{"compound": "tetragonal MgYAu2(110) slab", "space_group": "P4/mmm", "system": "9.6 Å film", "method": "DFT-HSE06", "remark": "doubtful: it includes the strain energy of another functional's geometry", "E_surf [J/m2]": 0.88}
{"compound": "Cd2HgS3", "space_group": "P3m1", "system": "(11-20) surface, 6.2 Å film", "method": "PET-OMAD-S (machine-learned potential)", "E_surf [J/m2]": 0.39}
{"compound": "BaMn2Bi2", "space_group": "I4/mmm", "system": "(101) surface, 8.6 Å film", "method": "HSEsol", "remark": "not the ground state; doubtful: it includes the strain energy of another functional's geometry", "E_surf [J/m2]": 0.67}
{"compound": "Y3NiGa3Sn2", "space_group": "P-62m", "system": "(10-10) surface, 12.4 Å film", "method": "SevenNet-0 (machine-learned potential)", "E_surf [J/m2]": 0.81}
{"compound": "monoclinic Mn2Ag2AlS6(010) slab", "space_group": "C2/m", "system": "10.1 Å film", "method": "MACE-MPA-0 (machine-learned potential)", "E_surf [J/m2]": 0.41}
{"compound": "LaZrSbO6", "space_group": "P312", "system": "(11-20) surface, 5.4 Å film", "method": "DFT-r2SCAN", "E_surf [J/m2]": 1.17}
{"compound": "rhombohedral SrCoNi2(11-20) slab", "space_group": "R-3m", "system": "6.0 Å film", "method": "MACE-MPA-0 (machine-learned potential)", "E_surf [J/m2]": 1.31}
{"compound": "Ru2RhNi2Al5", "space_group": "P4mm", "system": "(110) surface, 8.4 Å film", "method": "vdW-DF-C09", "remark": "doubtful: it includes the strain energy of another functional's geometry", "E_surf [J/m2]": 2.45}
{"compound": "orthorhombic Sr2MgBi2(110) slab", "space_group": "Cmc2_1", "system": "9.4 Å film", "method": "optPBE-vdW", "remark": "doubtful: it includes the strain energy of another functional's geometry", "E_surf [J/m2]": 0.77}
{"compound": "VRh", "space_group": "Cmmm", "system": "(100) surface, 14.4 Å film", "method": "DFT-r2SCAN", "E_surf [J/m2]": 3.13}
{"compound": "tetragonal ordered In0.8Al0.2P(100) slab", "space_group": "I-4m2", "system": "8.2 Å film", "method": "DFT (LDA)", "E_surf [J/m2]": 0.86}
{"compound": "tetragonal Sr4Mg3Ag(110) slab", "space_group": "P4/mmm", "system": "5.7 Å film", "method": "HISS", "remark": "doubtful: it includes the strain energy of another functional's geometry", "E_surf [J/m2]": 0.44}
{"compound": "monoclinic Mg2PdAu8(110) slab", "space_group": "C2/m", "system": "7.8 Å film", "method": "DFT-r2SCAN", "E_surf [J/m2]": 1.23}
{"compound": "rhombohedral Mg2YCu2Ge2(11-20) slab", "space_group": "R-3m", "system": "6.3 Å film", "method": "DFT-PBEsol", "remark": "doubtful: the cells may differ in a second way, such as a distortion that only some of them made, so their differences needn't come from the stated change", "E_surf [J/m2]": 1.23}
{"compound": "cubic TiWMoAl(110) slab", "space_group": "F-43m", "system": "6.6 Å film", "method": "DFT-r2SCAN", "E_surf [J/m2]": 2.37}
{"compound": "tetragonal Sc4RuCo(100) slab", "space_group": "I422", "system": "15.6 Å film", "method": "DFT-PBEsol", "E_surf [J/m2]": 1.38}
{"compound": "trigonal In2Ga2P3As(11-20) slab", "space_group": "P3m1", "system": "4.0 Å film", "method": "DFT-HSE06", "E_surf [J/m2]": 0.45}
{"compound": "Ni7As2Te", "space_group": "I4/mmm", "system": "(100) surface, 7.6 Å film", "method": "DFT-r2SCAN", "E_surf [J/m2]": 0.82}
{"compound": "rhombohedral SrGeF(11-20) slab", "space_group": "R-3m", "system": "8.1 Å film", "method": "WC", "remark": "doubtful: it includes the strain energy of another functional's geometry", "E_surf [J/m2]": 0.67}
{"compound": "tetragonal Ti5AlSn2(100) slab", "space_group": "I4/mcm", "system": "10.5 Å film", "method": "r²SCAN+D3(BJ)-ATM", "E_surf [J/m2]": 2.05}
{"compound": "trigonal Ge3Si2C(11-20) slab", "space_group": "P3m1", "system": "7.3 Å film", "method": "r²SCAN+rVV10", "remark": "doubtful: it includes the strain energy of another functional's geometry", "E_surf [J/m2]": 0.83}
{"compound": "V2MoFe", "space_group": "Fm-3m", "system": "(110) surface, 8.3 Å film", "method": "DFT-HSE06", "remark": "doubtful: it includes the strain energy of another functional's geometry", "E_surf [J/m2]": 3.31}
{"compound": "tetragonal Ti2Ge(100) slab", "space_group": "P4/nmm", "system": "11.0 Å film", "method": "optB88-vdW", "remark": "doubtful: it includes the strain energy of another functional's geometry", "E_surf [J/m2]": 2.14}
{"compound": "Ti2VO6", "space_group": "Pnnm", "system": "(100) surface, 4.7 Å film", "method": "DFT-PBEsol", "E_surf [J/m2]": 0.84}
{"compound": "monoclinic KLiZnTe2(100) slab", "space_group": "C2/m", "system": "6.0 Å film", "method": "optB86b-vdW", "remark": "doubtful: it includes the strain energy of another functional's geometry", "E_surf [J/m2]": 0.37}
{"compound": "tetragonal ordered PbS0.5Se0.5(110) slab", "space_group": "I4_1/amd", "system": "6.4 Å film", "method": "optB88-vdW", "remark": "doubtful: it includes the strain energy of another functional's geometry", "E_surf [J/m2]": 0.72}
{"compound": "orthorhombic YScPd(001) slab", "space_group": "Pnma", "system": "16.6 Å film", "method": "DFT-HSE06", "remark": "doubtful: it includes the strain energy of another functional's geometry", "E_surf [J/m2]": 1.21}
{"compound": "monoclinic SrRh2Bi2(010) slab", "space_group": "P2_1/m", "system": "4.7 Å film", "method": "MS0", "remark": "doubtful: it includes the strain energy of another functional's geometry", "E_surf [J/m2]": 0.63}
{"compound": "tetragonal NaFeP(101) slab", "space_group": "P4/nmm", "system": "6.5 Å film", "method": "DFT-PBEsol", "E_surf [J/m2]": 1.27}
{"compound": "Ca2In", "space_group": "Pnma", "system": "(010) surface, 5.3 Å film", "method": "PET-MAD-S 1.6 (machine-learned potential)", "E_surf [J/m2]": 0.61}
{"compound": "monoclinic ordered Cd0.8Zn0.2Te(010) slab", "space_group": "Cm", "system": "4.5 Å film", "method": "DFT-HSE06", "E_surf [J/m2]": 0.19}
{"compound": "rhombohedral MgPb3S2Se2(11-20) slab", "space_group": "R3m", "system": "8.2 Å film", "method": "DFT-PBEsol", "E_surf [J/m2]": 0.36}